First-principles data

With r2SCAN on r2SCAN+rVV10 geometries, we obtain for a surface Cu atom (bonded to 9 Cu, and to C of the adsorbate; 0.1 Å above the adsorbate-free surface's top heavy atom; one of 6 alike) beside reacted InMe3 (split into CH3In (on Cu) and 2 × CH3 (on Cu)) on adsorbate-free Cu(111) (adsorbate coverage of 1.14 per nm²) (remark: other products may be lower) a Bader charge of Cu (ground state) of 0.13 e, a Bader charge of Cu (with the core hole, counting its charge) of 0.63 e and a range of the initial-state Cu 2p3/2 shifts over the like atoms (highest less lowest) of 0.08 eV.